First-principles data

ordered Rb0.5K0.5H (R-3m), Ba dopant on a K site, 1 in every 7 substituted; r2SCAN+D3(BJ) (remark: doubtful: it includes the strain energy of another functional's geometry); energy of substitution 0.42 eV
wurtzite gallium phosphide, neutral missing P atom, 36-site supercell; DFT-PBEsol; mean radial displacement of the defect's first coordination shell (positive outward) -0.179 Å; greatest distance moved by any host atom 0.336 Å
indium antimonide, slab cut parallel to the (110) plane, thickness ≈ 12 Å, P substituted for the outermost Sb; HSE06@PBE; E_vac − E_VBM 5.01 eV
Hg2Zn3S2Se3 (Cm), Ga substituting for Hg (next to 3 S and 1 Se), 1 in 6; SevenNet-0 (machine-learned potential); energy of substitution -1.15 eV
ordered Sn0.5Ge0.5S0.25Se0.75 (Pm), nanosheet, number of layers: 1; DFT (LDA) (remark: doubtful); EA 4.23 eV
ZrSnS4 (P2/m), sheet, 3 layers; hybrid DFT (HSE06); calculated lowest direct band-gap energy E_dir 1.711 eV
21R-silicon carbide (R3m), Al dopant on a Si site (site 7 of 7), Al doping level: 14.3%; DFT-PBEsol; calculated widest band gap in the vicinity of the Fermi level 0.898 eV; calculated ε(lowest unoccupied) − ε(highest occupied) 0.000 eV; vs expt.: undoped SiC (21R, R3m): band gap 2.86 eV (4.2 K, indirect, exciton gap (exciton binding energy not added))
GeSi2 (P3m1), (11-20) face, 7.8-Å-thick slab passivated with hydrogen; hybrid DFT (HSE06); E_vac − E_VBM 5.05 eV
SrTe, (001) film, about 13 Å thick, with Sn for the outermost Sr; HSE06@PBE; calculated energy band gap 1.08 eV
AgInSn (P3m1), (11-20) face, film thickness 3.5 Å; DFT (r2SCAN); surface energy σ 0.56 J/m^2
ordered KSn0.5Ge0.5Sb (P3m1), In dopant on a Sn site (site 1 of 2), 1 in every 8 substituted; r2SCAN+D3(BJ); calculated widest band gap in the vicinity of the Fermi level 0.259 eV; calculated ε(lowest unoccupied) − ε(highest occupied) 0.000 eV
Co2Ni3Si10 (C2/m), neutral Si interstitial, 45-site supercell; DFT-PBE; density of states within about 0.4 eV of the Fermi energy 0.234 states/eV per atom